Simulation summary

According to vdW-DF-cx, K₂SrZn₂Se₂S₂ (Cm) (remark: doubtful: it includes the strain energy of another functional's geometry) has an enthalpy of mixing ΔH_mix from the C2/m end members K₂SrZn₂S₄ and K₂SrZn₂Se₄ of 4.871 meV atom⁻¹.